Al₃CuSiAs₄Te (P1) by DD-RSH-CAM with spin-orbit coupling => calculated band gap Eg 1.68 eV
PbNiTi (P-4m2) by PBEsol => calculated band gap Eg 0.06 eV
Au₂Zn₂CuAgSi₂Te₈ (P2) by r²SCAN => calculated band gap Eg 0.59 eV
CuBa (P6₃/mmc) by r²SCAN+rVV10 => calculated band gap Eg 0.00 eV
MoHS (R3m) by r²SCAN => calculated band gap Eg 0.00 eV
InAlF4 (Pmc21) by an optimally tuned hybrid with spin-orbit coupling => calculated band gap Eg 4.52 eV
SiF₂ (Cmcm) by HSE06 => calculated band gap Eg 3.05 eV
AlIn₂CuLi₂Te₆ (I-42d) by HSE06 => calculated band gap Eg 2.04 eV
Zn₄Na₃K₇Ge₄S₁₇ (P-43m) by HSE06 => calculated band gap Eg 3.27 eV
GaAs by an optimally tuned hybrid with spin-orbit coupling => calculated band gap Eg 1.25 eV; vs measured: band gap 1.43 eV (zincblende)
ZnCl₂ (Ibam) by HSE06+D3 => calculated band gap Eg 5.68 eV
AlPSe₄ (I-4) by TASK => calculated band gap Eg 2.28 eV